First-principles data

magnesium tin arsenide (MgSn$_{2}$As$_{2}$) (R$\bar{3}$m); Ziman's formula (on r²SCAN's electron-phonon coupling, with PBEsol's spin-orbit correction); r2SCAN phonon-limited temperature coefficient of resistivity α at 300 K with any correction for spin-orbit coupling: 0.350 % per K
Ta$_{4}$SiB (P4/mcc); Ziman's formula (on r²SCAN's electron-phonon coupling, with PBEsol's spin-orbit correction); r2SCAN phonon-limited temperature coefficient of resistivity α at 300 K with any correction for spin-orbit coupling: 0.375 % per K
hafnium niobium carbide (HfNb$_{2}$C$_{2}$) (R$\bar{3}$m), spin-orbit: if heavy; Ziman's formula (on r²SCAN's electron-phonon coupling, with PBEsol's spin-orbit correction); r2SCAN phonon-limited temperature coefficient of resistivity α at 300 K with any correction for spin-orbit coupling: 0.455 % per K
Ba-In-Sn compound BaInSn (P3m1), spin-orbit: if heavy; Ziman's formula (on r²SCAN's electron-phonon coupling, with PBEsol's spin-orbit correction); r2SCAN phonon-limited temperature coefficient of resistivity α at 300 K with any correction for spin-orbit coupling: 0.338 % per K
Pd2PtAg (Pmmm), spin-orbit: if heavy; Ziman's formula (on r²SCAN's electron-phonon coupling, with PBEsol's spin-orbit correction); r2SCAN phonon-limited temperature coefficient of resistivity α at 300 K with any correction for spin-orbit coupling: 0.351 % per K
Zr$_{2}$GeTe (P6$_{3}$/mmc), spin-orbit: if heavy; Ziman's formula (on r²SCAN's electron-phonon coupling, with PBEsol's spin-orbit correction); r2SCAN phonon-limited temperature coefficient of resistivity α at 300 K with any correction for spin-orbit coupling: 0.365 % per K
SrLa4Te5 (I4/m), spin-orbit: if heavy; Ziman's formula (on r²SCAN's electron-phonon coupling, with PBEsol's spin-orbit correction); r2SCAN phonon-limited temperature coefficient of resistivity α at 300 K with any correction for spin-orbit coupling: 0.342 % per K
Hf$_{3}$SiC (Cmcm); Ziman's formula (on r²SCAN's electron-phonon coupling, with PBEsol's spin-orbit correction); r2SCAN phonon-limited temperature coefficient of resistivity α at 300 K with any correction for spin-orbit coupling: 0.391 % per K
Y-Mg-Os compound Y$_{3}$Mg$_{2}$Os (P4/mmm), spin-orbit: if heavy; Ziman's formula (on r²SCAN's electron-phonon coupling, with PBEsol's spin-orbit correction); r2SCAN phonon-limited temperature coefficient of resistivity α at 300 K with any correction for spin-orbit coupling: 0.356 % per K
calcium platinum indium germanide (Ca$_{3}$PtIn$_{3}$Ge$_{2}$) (P$\bar{6}$2m); Ziman's formula (on r²SCAN's electron-phonon coupling, with PBEsol's spin-orbit correction); r2SCAN phonon-limited temperature coefficient of resistivity α at 300 K with any correction for spin-orbit coupling: 0.353 % per K
Ba-Pt-In compound Ba$_{2}$PtIn$_{3}$ (Cm); Ziman's formula (on r²SCAN's electron-phonon coupling, with PBEsol's spin-orbit correction); r2SCAN phonon-limited temperature coefficient of resistivity α at 300 K with any correction for spin-orbit coupling: 0.340 % per K
Hf4WN4 (I4/m); Ziman's formula (on r²SCAN's electron-phonon coupling, with PBEsol's spin-orbit correction); r2SCAN phonon-limited temperature coefficient of resistivity α at 300 K with any correction for spin-orbit coupling: 0.399 % per K